{"compound": "Sr2MgO2I2", "space_group": "C2/m", "system": "+1% biaxial strain in the (001) plane", "method": "HSE", "computed band gap [eV]": 4.52}
{"compound": "V5Pd", "space_group": "P4/mmm", "system": "+1.6% biaxial strain in the (001) plane", "method": "r²SCAN", "computed band gap [eV]": 0.00}